Simulation summary

- In<sub>2</sub>Co (space group Fddd, orthorhombic), uniaxial strain ε = -1.5% along [001]: hybrid DFT (HSE06) computed E<sub>gap</sub> 0.0 eV
- HgSiSbAs (space group I2<sub>1</sub>2<sub>1</sub>2<sub>1</sub>, orthorhombic), lattice fixed to that of CdSiSbAs: TASK (remark: doubtful: the gap is so narrow that the bands may be crossed or inverted) computed direct band gap 0.132 eV